Calculated properties

SiH<sub>2</sub>CH<sub>3</sub> on Co/Si-terminated CoSi(100) with 6.8 preadsorbed CH<sub>3</sub> per nm², 1.17 nm² cell by RPBE//rev-vdW-DF2 (remark: the same calculation in rev-vdW-DF2 missed its lab check on clean surfaces; the layer rearranges into a higher form than its reference, and a lower one may exist) → formation energy w.r.t. CH<sub>4</sub>(g) + SiH<sub>4</sub>(g) + H<sub>2</sub>(g) 0.92 eV, change in adsorbate binding energy from the clean surface (positive = weakened, negative = strengthened) 1.16 eV
rutile-type TiO<sub>2</sub> with 1 Dy on the Ti sublattice and 1 F on the O sublattice per 16-formula-unit cell, lowest arrangement found, stress-free, space group Cm by DD-PBE0 on r²SCAN+rVV10 geometries (remark: not checked against measurements; the rutile cell can't hold a distortion that may lower it; 4f levels left out) → calculated band-gap energy 3.2 eV
reaction Ru(C2H5)Cp(CO)2* → Ru(C2H5)(CO)2* + (Cp)* on Ru(0001) precovered with 5.0 C2H5 per nm², 1.59 nm² cell by harmonic transition-state theory on rev-vdW-DF2 (remark: this method missed its lab check on clean surfaces' barriers; the layer rearranges into a higher form than its reference, and a lower one may exist; the search may have missed a lower arrangement of the layer; only an estimate, as no saddle converged; may be too fast, as any rise to the separated fragments isn't counted) → 200 °C forward rate constant, log10(k/s⁻¹) -3.0, 300 °C forward rate constant, log10(k/s⁻¹) 0.4, 400 °C forward rate constant, log10(k/s⁻¹) 2.8, log10(s<sub>r</sub>) at 300 °C, with s<sub>r</sub> the reactive sticking coefficient without blocking by the layer -11.1
ordered Hf<sub>0.5</sub>Zr<sub>0.5</sub>O<sub>2</sub> (#7), La–Si complex (La<sub>Zr</sub>–Si<sub>Hf</sub>), polar orthorhombic phase, Hf and Zr in alternate (001) planes, charge -1 by DFT (r2SCAN) → Bader charge on a single O atom at 1.1 Å from the defect centre -1.51 e, net Bader charge of one oxygen atom located 2.1 Å from the center of the defect, for the lower-valued of 2 kinds of site there -1.51 e, Bader charge of one O atom 2.1 Å from the defect center (higher value of the 2 types at that distance) -1.31 e, Bader charge on a single O atom at 2.4 Å from the defect centre -1.51 e, Bader charge on a single O atom at 3.0 Å from the defect centre -1.33 e, Bader charge on a single O atom at 3.1 Å from the defect centre -1.35 e
an O vacancy in amorphous Ga2O3, 31 sampled sites that can trap electrons, Fermi level at the conduction band minimum by HSE06 (relaxed in HSE06) (remark: a learned potential made the glass; not checked against measurements) → proportion of sites with a stable charge of +2 6 %
amorphous Ga-Zn-O with Ga:Zn = 5:1, Ga atom (neighbours O at 1.77, 1.85, 1.89 and 1.94 Å; nearest metal Ga at 2.79 Å; 2.57 Å from the defect) at an O vacancy (charge +2; the missing O was bonded to 3 Ga; nearest metals Ga at 1.6 Å, Ga at 2.2 Å, Ga at 2.6 Å, Ga at 3.3 Å and Ga at 3.4 Å) by DFT (r2SCAN) (remark: such values missed their lab check; a learned potential made the glass; includes a lasting rearrangement of the glass; the sign means little, as η is near 1) → ⁷¹Ga NMR quadrupolar coupling parameter C_Q 25.1 MHz, EFG asymmetry parameter η 0.93
wurtzite AlN, Ti–Y complex (Ti<sub>Al</sub>–Y<sub>Al</sub>), charge 0, spin 1/2, about Cs symmetry, nucleus: Al with 4 N at 1.84 to 1.91 Å, 3.22 Å from the atom with the most spin, mean of 2 alike by PBEsol on HSE06 geometries (remark: the isotropic part lacks core polarization) → isotropic component of the aluminum-27 hyperfine interaction 3.55 MHz, ²⁷Al dipolar hyperfine coupling b (A<sub>∥</sub> = a<sub>iso</sub> + 2b) 0.81 MHz
aqueous-phase process [Cd(H<sub>2</sub>O)<sub>7</sub>]²⁺ + C<sub>10</sub>H<sub>12</sub>N<sub>2</sub>O<sub>8</sub>⁴⁻ → [Cd(C<sub>10</sub>H<sub>12</sub>N<sub>2</sub>O<sub>8</sub>)(H<sub>2</sub>O)]²⁻ + 6 H<sub>2</sub>O, ligand, in any protonation state: ethylenediaminetetraacetate by ωB97M-V/SMD//B3LYP-D4 with no outer waters (remark: this method missed its lab check; the method's mean absolute error on like measurements is 9.3 log units) → log stability constant (log₁₀ K) at 25 °C 41.5, ΔG° of reaction at 25 °C -237.1 kJ/mol
In<sub>2</sub>O<sub>3</sub> in the amorphous state, In atom (bonded to 5 O; 2.94 Å from the defect) at an O vacancy (charge 0; the missing O was bonded to 4 In; nearest metals In at 1.8 Å, In at 1.9 Å, In at 2.2 Å, In at 2.9 Å and In at 3.5 Å) by DFT (r2SCAN) (remark: such values missed their lab check, which had only other elements; a learned potential made the glass; it may ionize in a larger cell) → ¹¹⁵In NQCC (C_Q) -393 MHz, EFG asymmetry parameter η 0.47
an O vacancy with added 2 H near the interface of SiO2 on 4H-SiC(11-20), 0.6 Å into the amorphous SiO2 from interface 1 by DFT (r2SCAN) (remark: one site in one model; one charge is only metastable; the passivant doesn't stay bonded at the defect; the same calculation in HSE06 missed its lab check) → position of the 0/-1 charge transition level relative to the valence-band maximum of 4H-SiC 3.69 eV, position of the 0/-2 charge transition level relative to the valence-band maximum of 4H-SiC 3.33 eV
In-Ga-Zn oxide (amorphous, 2:1:3 metal atomic ratio), Zn atom (bonded to 4 O; 2.62 Å from the defect) at an O vacancy holding one H (charge +1; as H on metal; the missing O was bonded to 1 In and 2 Zn; nearest metals Zn at 1.8 Å, In at 2.0 Å, Zn at 2.6 Å, Zn at 3.4 Å and Zn at 3.4 Å) by HSE06 on r²SCAN geometries (remark: such values missed their lab check; a learned potential made the glass) → QCC C_Q for Zn-67 27.5 MHz
α-cristobalite SiO<sub>2</sub>(101) surface with 4.9 single silanol groups per nm², band of the O-H stretch of hydrogen-bonded OH bonded to Si (mixed with the O-H stretch of hydrogen-bonded OH bonded to Hf and Si; one mode per cell) at the reacting site after the step O-HfI3* + H2O → O-HfI2(OH)* + HI (earlier: HfI4 binds at O-H and loses I as HI), 1.6 nm² cell by r²SCAN+rVV10 (remark: such values missed their lab check in r2SCAN+rVV10; the product may have lower forms; rough for a hydrogen-bonded group) → anharmonic wavenumber ν̃_anh (Morse approximation) 3247 cm⁻¹
C diffusion along the coincidence interface of Mo(110) with two sheets of graphene, matched at 16:22 surface cells, rotated by 6.2°, graphene strained by -0.1% and -2.6% by RPBE+D4 (remark: the same calculation in r2SCAN missed its lab check; an idealized interface; its electronic state is unsure; its dispersion energy is unsure; some host atoms leave their sites in the lowest form) → activation enthalpy of diffusion in the [-111] direction, including any defect formation enthalpy 1.50 eV, activation enthalpy of diffusion in the [1-12] direction, including any defect formation enthalpy 1.50 eV, activation energy difference relative to bulk diffusion, along the easiest direction 0.20 eV, Q<sub>gb</sub>,min − Q<sub>bulk</sub> + E<sub>seg</sub> -1.19 eV
Li_Ru substitutional defect in amorphous Ru<sub>50</sub>Zr<sub>50</sub>, mean over sites by PBEsol on r²SCAN geometries (remark: not checked against measurements; a learned potential made the glass; sites were chosen for an easy hop of the host's atom) → solute–vacancy binding energy for an adjacent Ru vacancy (positive = attraction) -0.12 eV
Zn<sub>2</sub>SnO<sub>4</sub> (P<sub>4122</sub>):Sb_Sn 12.5%, 1.5×10²¹ cm⁻³, periodic array of neutral dopants, at the undoped r2SCAN lattice, no spin-orbit coupling by HSE06 on r²SCAN geometries (remark: not checked against measurements) → change in VBM energy due to doping, with the host atom cores as reference -0.060 eV, spectral weight retained by the valence band edge 99 %, antimony character of the valence band edge 0.1 %, doping-induced conduction band edge shift (aligned at the host cores) -0.301 eV, Bloch character retained by the conduction band edge 98 %, Sb contribution to the conduction band minimum 6.2 %
rutile TiO<sub>2</sub>, Ti-site Mo, charge -1, spin 3/2, about D2h symmetry, nucleus: O with 3 Ti at 1.93 to 2.02 Å, 3.48 Å from the atom with the most spin, mean of 4 alike by DD-PBE0 on HSE06 geometries → isotropic part of the ¹⁷O hyperfine tensor -0.33 MHz, anisotropic part b of the ¹⁷O hyperfine interaction (A∥ = a<sub>iso</sub> + 2b) -0.23 MHz, net spin within the atom's Voronoi cell 0.000 electrons
hydroxylated hexagonal La2O3(0001), with 10.0 OH per nm², surface O atom (bonded to 2 La, and to Si of the adsorbate; accepting an H bond from O; level with the adsorbate-free surface's top heavy atom) beside the adsorbed product of the step O-H* + SiH3(NiPr2) → O-SiH3* + HNiPr2, coverage 0.83 per nm² by PBEsol ΔSCF on r²SCAN+rVV10 geometries (remark: its lab check passed, but had no case like this; one of several forms of this termination; the surface is metastable, as it has a lower form; the substrate's O line converged slowly; the product may have lower forms; a little less sure, as it converged slowly) → ΔBE(O 1s) vs. the substrate peak 1.94 eV
saddle point for N migration into the Si/Ti-terminated (210) surface of TiSi, axes b < c < a, the most weakly bound atom of an adsorbed layer of 5.1 N atoms/nm² (5 per cell), with the others left on the surface, between its most stable site up to 2.15 Å deep and that 2.15 to 4.3 Å deep by rev-vdW-DF2 → smaller of the two nitrogen normal-mode frequencies transverse to the reaction path with the host immobilized 488 cm⁻¹, ν<sub>⊥</sub>(N) (higher of two modes perpendicular to the path, fixed host) 736 cm⁻¹
near-surface diffusion of atomic H into the Mo(111) slab, the most weakly bound atom of an adsorbed layer of 15.5 H atoms/nm² (8 per cell), with the others left on the surface, from its most stable site on the surface to that up to 2.15 Å deep by RPBE on rescaled rev-vdW-DF2 geometries (remark: not checked against measurements; a lower route may have been missed) → zero-point-exclusive overall barrier height 0.88 eV
H<sub>3</sub>O⁺-assisted hydrolysis of Ge(OH)<sub>3</sub>–OGe(OH)<sub>3</sub> (a cluster mimicking GeO<sub>2</sub>) at the Ge–O bond in water, 4 further explicit waters, etchant at 1 mol/L, associative path by LC-ωPBE-D3(BJ)/SMD//B3LYP-D4 (remark: this method missed its lab check; the change with temperature is unreliable; probably too high, as the hydronium must stay beside the bond) → log10 of the Eyring rate constant per bond (s⁻¹) at 80 °C and 1 M etchant 3.4, log10 of the Eyring rate constant per bond (s⁻¹) at 160 °C and 1 M etchant 2.9
reaction Sc(MeCp)3(g) + SiHCl3(g) → ScSi(s) + 3 cyclo[C(CH2)CHCHCHCH](g) + 1/2 H2(g) + 3 HCl(g) by RPBE//rev-vdW-DF2 (remark: this method missed its lab check, putting depositions too far uphill) → electronic reaction energy ΔE<sub>r</sub> 6.61 eV, Δ<sub>r</sub>G at 200 °C, p<sub>i</sub> = 1 bar for every gas 3.00 eV, Δ<sub>r</sub>G at 300 °C, p<sub>i</sub> = 1 bar for every gas 2.36 eV, Δ<sub>r</sub>G at 400 °C, p<sub>i</sub> = 1 bar for every gas 1.71 eV
diamond cubic Si (Fd-3m), Se on Si's site next to interstitial Cl, charge 0, Cs symmetry by PBEsol at r²SCAN's lattice → bond length r(Cl–Si) at the defect centre (64-site cell, one-point Brillouin-zone sampling) 2.099 Å
boron in-diffusion at the Si/Ti-terminated C54-TiSi<sub>2</sub>(131) surface, axes a < b < c, 1.4 B atoms/nm², from its most stable site on the surface to that up to 2.15 Å deep by r²SCAN+rVV10 on rescaled rev-vdW-DF2 geometries (remark: not checked against measurements; a lower minimum on the outer side makes the barrier from there higher; the saddle leads to a state with a displaced host atom) → zero-point-exclusive overall barrier height 0.49 eV
titanium-doped tetragonal-phase Hf<sub>0.25</sub>Zr<sub>0.75</sub>O<sub>2</sub> (P42/nmc), doping level 3.12% of cation sites, stress-free, one quasi-random Zr24Hf7TiO64 cell by DFT (PBEsol) (remark: not checked against measurements) → short lattice constant of the pseudocubic cell 5.059 Å, intermediate edge length of the pseudocubic cell 5.059 Å, largest of the three pseudocubic cell lengths 5.175 Å
chlorinated α-Al2O3(0001), with 5.1 terminal Cl and 5.1 bridging OH per nm², surface Cl atom (bonded to Al, and to Hf of the adsorbate; accepting an H bond from O; 0.2 Å below the adsorbate-free surface's top heavy atom) beside the adsorbed product of the step O-H* + Hf(NEtMe)4 → O-Hf(NEtMe)3* + HNEtMe, coverage 0.73 per nm² by r²SCAN+rVV10 (remark: the product may have lower forms) → internuclear distance of the chlorine-aluminum bond 2.59 Å, Cl–Hf(ads) bond length 2.48 Å, H···acceptor distance of the hydrogen bond accepted from O 2.20 Å
GaN (#186), ordered alloy with silicon at a site fraction x = 1/8 on the gallium sublattice, wurtzite structure, neutral Ga7SiN8 cell of symmetry P3m1, in tension along [0001], other stresses relaxed by DFT (r2SCAN) → [2-1-10] lateral strain at a longitudinal tensile strain of 12.5% -2.0 %, [2-1-10] lateral strain at a longitudinal tensile strain of 13.1% -2.0 %, [2-1-10] lateral strain at a longitudinal tensile strain of 13.8% -2.1 %, [2-1-10] lateral strain at a longitudinal tensile strain of 15% -2.0 %
oxygen vacancy with incorporated nitrogen near the interface between amorphous HfO<sub>2</sub> and the amorphous InGaZn<sub>4</sub>O<sub>7</sub> beneath it, 1.0 Å into the amorphous HfO2 from interface 1 by HISS (remark: one site in one model; the defect moves or rebonds away from this site; a lower structure may be missing; includes a wider rearrangement of the stack; not checked against measurements) → passivation reaction energy referenced to N<sub>2</sub> molecules, with the Fermi level at mid-gap of amorphous InGaZn<sub>4</sub>O<sub>7</sub> (negative = exothermic) 1.89 eV, reaction energy of passivation by NH<sub>3</sub> with release of 3/2 H<sub>2</sub>, Fermi level at midgap of amorphous InGaZn<sub>4</sub>O<sub>7</sub> (negative = exothermic) 3.12 eV
a shorted capacitor of polar (Pca21) Hf0.5Zr0.5O2 (001) between Si-ended CoSi2(001) electrodes, 8 cation planes thick, ordered alloy, fluorite-type CoSi2 strained to fit the film, abrupt single-domain model, polarization counted from cubic fluorite, with 1/2 H added for each outermost cation at its top interface, polarized away from the top interface, planes counted from the interface that the polarization points away from by r²SCAN+rVV10 (remark: not checked against measurements; the electrode is strained by up to 5.1%) → Bader charge averaged over the cations in cation plane 1 2.59 e, Bader charge averaged over the cations in cation plane 2 2.67 e, Bader charge averaged over the cations in cation plane 3 2.67 e, Bader charge averaged over the cations in cation plane 4 2.67 e, Bader charge averaged over the cations in cation plane 5 2.67 e, Bader charge averaged over the cations in cation plane 6 2.67 e
rutile SnO<sub>2</sub>, Sn-site vanadium, net spin 0 μB at charge +1 and 1 μB at charge 0 by DD-r²SCAN (remark: such values missed their lab check) → relaxation energy in charge state +1, from the equilibrium geometry of charge state 0 0.91 eV, Huang–Rhys factor for lattice relaxation after the charge-state change 0 → +1, evaluated in charge state +1 24, effective phonon energy at charge +1, +1/0 configuration coordinate 31 meV, relaxation energy in charge state 0, from the equilibrium geometry of charge state +1 1.24 eV, Huang–Rhys factor for lattice relaxation after the charge-state change +1 → 0, evaluated in charge state 0 35, effective phonon energy at charge 0, +1/0 configuration coordinate 31 meV
gas-phase reaction Hf(CH<sub>3</sub>O)<sub>4</sub> + HI → Hf(CH<sub>3</sub>O)<sub>3</sub>I + CH<sub>3</sub>OH by ωB97X-D3(BJ) → r(Hf–I) for the bond formed in the first product 2.72 Å, Mayer bond index for the Hf-I bond formed in the first product 0.94, net atomic charge of Hf in the first product by Hirshfeld partitioning 0.77 e, length of the newly formed H–O bond in the second product 0.96 Å, second-product Mayer bond order for the newly created H–O bond 0.98
gaseous Fe(CO)3(NH3), name: amminetricarbonyliron by G0W0@ωB97X-D3(BJ)//ωB97X-D3(BJ) (remark: not checked against measurements) → ionisation energy of occupied level 7, counted from the highest, degenerate levels grouped 13.6 eV, ionisation energy of occupied level 8, counted from the highest, degenerate levels grouped 13.7 eV, ionisation energy of occupied level 9, counted from the highest, degenerate levels grouped 13.9 eV, ionisation energy of occupied level 10, counted from the highest, degenerate levels grouped 14.8 eV, ionisation energy of occupied level 11, counted from the highest, degenerate levels grouped 15.1 eV, ionisation energy of occupied level 12, counted from the highest, degenerate levels grouped 15.5 eV
AlH(CH<sub>3</sub>)<sub>2</sub>* + CuCl* → AlH(CH<sub>3</sub>)<sub>2</sub>Cl* + Cu* over Al/Cu-terminated η2-CuAl(001), axes labelled so that b < c < a by r²SCAN+rVV10//rev-vdW-DF2 (remark: this method puts whole depositions too far uphill) → energy change of the surface reaction, each species adsorbed on its own 0.56 eV